{"compound": "orthorhombic ZnGaSnSb₃", "space_group": "Imm2", "system": "neutral Sn on the Ga site, 30-atom cell, chemical potentials of the pure elements", "method": "HSE06", "remark": "doubtful: it includes the strain energy of another functional's geometry", "formation energy [eV]": 0.94}
{"compound": "hexagonal LaAg₃Zn₂", "space_group": "P6/mmm", "system": "neutral La monovacancy, 36-atom cell, chemical potentials of the pure elements", "method": "PBEsol", "formation energy [eV]": 2.62}
{"compound": "orthorhombic Mg₄LaZn", "space_group": "Pmma", "system": "neutral Zn monovacancy, 24-atom cell, chemical potentials of the pure elements", "method": "optB86b-vdW", "remark": "doubtful: it includes the strain energy of another functional's geometry", "formation energy [eV]": 0.84}
{"compound": "tetragonal CsSrF₃", "space_group": "P4/mbm", "system": "neutral F monovacancy (2-fold site), 30-atom cell, chemical potentials of the pure elements", "method": "r2SCAN+D4", "remark": "doubtful: it includes the strain energy of another functional's geometry", "formation energy [eV]": 6.58}
{"compound": "orthorhombic Ag₂CuAl₂", "space_group": "Imm2", "system": "neutral Al on the Cu site, 35-atom cell, chemical potentials of the pure elements", "method": "PBEsol", "remark": "doubtful", "formation energy [eV]": -0.04}
{"compound": "tetragonal ordered Sr₀.₈Ca₀.₂Te", "space_group": "I4/mmm", "system": "neutral Te self-interstitial, 30-atom cell, chemical potentials of the pure elements", "method": "r2SCAN+D3(BJ)-ATM", "remark": "doubtful: it includes the strain energy of another functional's geometry", "formation energy [eV]": 1.85}
{"compound": "orthorhombic GaBAsSb", "space_group": "Pmm2", "system": "neutral Ga on the Sb site, 32-atom cell, chemical potentials of the pure elements", "method": "vdW-DF-C09", "remark": "doubtful: it includes the strain energy of another functional's geometry", "formation energy [eV]": -0.37}
{"compound": "tetragonal CaC₄O₄", "space_group": "I4₁/amd", "system": "neutral C monovacancy (3-fold site), 36-atom cell, chemical potentials of the pure elements", "method": "PBEsol", "formation energy [eV]": 1.36}